Calculated properties

With hybrid DFT (HSE06), we obtain for a 2D sheet of Se1 Te3 W2 [Cm, no. 8] (number of layers: 1) (remark: doubtful) an ionization potential of 4.94 eV.
Calculations on the (11-20) surface of RbCrF6 [R-3] (7.5 Å film) with DFT (PBEsol) yield a mean distance to the nearest neighbour of 1.908 Å, a distance between the film's outermost nuclei of 6.489 Å and a shortest distance between two atoms of 1.746 Å.
With DFT (r2SCAN), we obtain for a (001)-oriented surface of michenerite (PdBiTe) (10.0 Å thick film) a mean distance to the nearest neighbour of 2.716 Å, a distance between the film's outermost nuclei of 8.231 Å and a shortest distance between two atoms of 2.681 Å.
With DFT-LDA, we obtain for Cu2 Nb1 Ni2 Pt1 [Imm2, no. 44] a density of states within about 0.4 eV of the Fermi level of 0.611 states/eV per atom.
Calculations on a (112̄0)-oriented surface of Ba2 Ca1 Sr1 [R3m, no. 160] (6.2 Å thick film) with rev-vdW-DF2 yield a work function of 2.44 eV.
Calculations on Mo3 Re1 S6 Te2 [Pmm2, no. 25] with DFT-LDA yield a density of states within about 0.4 eV of the Fermi level of 0.252 states/eV per atom.
Calculations on a (110)-oriented surface of NaMnSi₂O₆ clinopyroxene (12.6 Å thick film) with HISS yield a net magnetic moment of 0.40 μB per atom.
Calculations on a (112̄0)-oriented surface of Co2 P2 Zr1 [P3̄m1, no. 164] (5.4 Å thick film) with DFT (r2SCAN) yield a surface energy of 2.02 J/m².
Calculations on the (100) surface of BaMgAu2Ga [I-4m2] (6.6 Å film) with DFT (PBEsol) yield a surface energy of 0.82 J/m².
With DFT (r2SCAN), we obtain for B substituting for Ga in GaAl3N2P2 [P3m1] (1 in 4) a substitution energy of -0.61 eV.
With rVV10, we obtain for P substituting for C (site 1 of 2) in C [R-3m] (1 in 64) a substitution energy of 3.40 eV.
Calculations on Ni14 Ta1 Zn1 [P4/mmm, no. 123] with PBEsol+DMFT yield a largest lasting moment of a d shell in the paramagnet of 0.332 μB and a largest instantaneous moment of a d shell of 1.046 μB.
With MGGAC, we obtain for a (112̄0)-oriented surface of Cs1 O1 Rb1 [R3m, no. 160] (4.1 Å thick film) an electron affinity of 0.63 eV.
With DFT (r2SCAN), we obtain for titanium incorporated on the tantalum sublattice in K2 O6 Ru1 Ta1 [Fm3̄m, no. 225] (site fraction 1/4) (remark: not the ground state; doubtful: the cells may be in different spin or electronic states, so their differences needn't come from the stated change) a substitution energy of 1.81 eV.
Calculations on pyrochlore indium disilicate with LMBJ yield a calculated widest gap near the Fermi level of 4.304 eV and a calculated gap between filled and empty levels of 4.304 eV.
Calculations on B substituting for Ge in stannite Cu2CdGeSe4 [I-42m] (1 in 8) with DFT (r2SCAN) yield a lattice constant a of 5.746 Å, a lattice constant c of 11.01 Å, a mean distance from the doped site to its 4 nearest neighbours of 2.103 Å and a change in volume per atom of -1.643 %.
Calculations on a 2D sheet of Br2 H1 La1 [P6₃/mmc, no. 194] (number of layers: 1) with r2SCAN+D3(BJ) yield a cleavage energy of 0.21 J/m².
Calculations on a neutral Pt-on-Te antisite (site 1 of 2) in Pt4SSe5Te2 [P1] (24-atom cell, from the pure elements) with hybrid DFT (HSE06) (remark: doubtful: it includes the strain energy of another functional's geometry) yield a formation energy of 1.11 eV.
With DFT (PBEsol), we obtain for As4 Cd1 In2 Sn1 [I4̄2m, no. 121] a volume of 28.1 Å³ per atom.
Calculations on zinc incorporated on the magnesium sublattice in B2 Ge1 Mg2 Rh5 [P4/mbm, no. 127] (25% Zn doping) with hybrid DFT (HSE06) yield a density of states within about 0.4 eV of the Fermi level of 0.146 states/eV per atom.
With HSE12, we obtain for the (010) surface of TiCo6Al5 [Cmmm] (12.0 Å film) a work function of 4.82 eV.
With hybrid DFT (HSE06), we obtain for a neutral mercury interstitial in Cd6 Hg1 Mg1 Te8 [P1, no. 1] (32-atom supercell, elemental reference states) (remark: doubtful: it includes the strain energy of another functional's geometry) a formation energy of 1.41 eV.
With PET-OMAD-S (machine-learned potential), we obtain for Hf3 In2 Pt18 Ti1 [I4mm, no. 107] a shear modulus (Hill average) of 92.54 GPa, a Young's modulus (Hill average) of 243.0 GPa, a highest zone-centre vibration of the computed cell of 219.2 cm⁻¹, an energy of mixing from Ti2Pt9In and Hf2Pt9In in the P4/mmm structure of 2.757 meV/atom, a Poisson's ratio (Hill average) of 0.313 and a longitudinal speed of sound in a polycrystal of 4.216 km/s.
Calculations on a neutral Sn vacancy (5-fold site) in Ca2Pt4ZnSn3 [P-4m2] (30-atom cell, from the pure elements) with rev-vdW-DF2 (remark: doubtful: it includes the strain energy of another functional's geometry) yield a formation energy of 1.02 eV.